First-principles data

crystal, symmetry, system, method, remark, result
bulk TiO2, I41/amd, etch reaction TiO2(s) + 4 CF3COOH(g) → Ti(CF3COO)4(g) + 2 H2O(g), rev-vdW-DF2//r2SCAN+rVV10, only r2SCAN+rVV10 has a lab check's verdict; the last uptake includes an O atom's return to its site, ΔE_rxn per atom removed (overall reaction) 0.80 eV
cubic diamond (C), -, "interstitial H paired with a single vacancy, net spin 2 μB at charge -1 and 1 μB at charge -2", DD-r2SCAN, such values missed their lab check, "vertical emission energy for radiative electron capture at charge state -1 0.84 eV; optical ionization energy (vertical) for electron detrapping from charge -2 1.11 eV; Eem^vert (h⁺ capture, initial q = -2) 4.48 eV; vertical absorption energy for exciting a valence band electron to the defect at charge -1 4.75 eV"
Pd, "Fm-3m, #225", migration of the I interstitial, PBEsol on rescaled r2SCAN geometries, "not checked against measurements; run without spin, though r2SCAN would give the crystal moments; the small cell strains the interstitial, raising its energy; the small cell strains the saddle, raising its energy", classical energy barrier to three-dimensional migration (no ZPE) 0.59 eV; ZPE-corrected 3D migration barrier (ZPE from r2SCAN) 0.57 eV
As vacancy with added NH near the interface of Al2O3 on As-terminated In0.5Ga0.5As(001), -, "1.1 Å into the In0.5Ga0.5As from interface 1, the upper As-terminated (001) face of In0.5Ga0.5As against Al2O3", HISS, one site in one model; not checked against measurements, "energy released on binding a free NH radical (positive if bound), charge +1 throughout 4.86 eV; binding energy (bound if positive) w.r.t. the free NH radical, p-type limit with EF at the VBM of In0.5Ga0.5As 4.09 eV; energy released on binding a free NH radical, Fermi level at the middle of the In0.5Ga0.5As band gap 4.86 eV; ΔEb (positive if bound) relative to a free NH radical for EF = E_CBM(In0.5Ga0.5As) 4.86 eV"
Cl substituting for Cu at the coincidence interface of Al-terminated θ-CuAl2(001) with N-terminated WC-type TaN(0001), -, "one solute atom per 1.08 nm², matched at 3:15 surface cells, rotated by 15°, TaN strained by 0.1% and -3.7%", PBEsol, "not checked against measurements; an idealized interface, with no sites tried inside the TaN; the solute relaxes over 1 Å off that site", "segregation energy from its most stable form, off the lattice sites beside an empty Cu site, in bulk CuAl2 (negative if bound) (most stable site) -2.64 eV"
wurtzite GaN, P63mc, "In on Ga's site next to Mn on Ga's site, charge 0, spin 2, about Cs symmetry, nucleus: N with 3 Ga at 1.94 Å and 1 Mn at 2.03 Å, 2.03 Å from the atom with the most spin", DD-PBE0 on HSE06 geometries, -, isotropic ¹⁴N hfcc 3.56 MHz; ¹⁴N anisotropic hyperfine constant b (A∥ = a + 2b) 0.71 MHz; ¹⁴N nuclear quadrupole coupling constant -1.19 MHz; Voronoi atomic spin population ρ 0.073 electrons
SiHI2 + HBr abstraction channel of the gas-phase Br + SiH2I2 reaction, -, -, r2SCAN-D4//ωB97X-D3(BJ), -, enthalpy change of the reaction at 298 K -20.5 kJ mol⁻¹
non-crystalline In–Ga–Zn oxide with [In]:[Ga]:[Zn] = 3:2:1, -, "H atom (neighbours Ga at 1.66 Å (which has 4 O), Zn at 1.83 Å (3 O), In at 2.30 Å (5 O); nearest O at 2.43 and 2.46 Å) at an O vacancy holding one H (charge -1; as H on metal; the missing O was bonded to 2 In, 1 Ga and 1 Zn; nearest metals Zn at 1.8 Å, Ga at 2.0 Å, In at 2.2 Å, In at 2.6 Å and In at 3.3 Å)", LAK on r2SCAN geometries, "such values missed their lab check, which had only other elements; a learned potential made the glass; it may ionize in a larger cell; metals trap two of the electrons, and in HSE06 such forms are almost never as stable as charge +1; includes a lasting rearrangement of the glass", ²H quadrupole coupling C_Q (eQV_zz/h) 0.068 MHz; quadrupolar asymmetry 0.46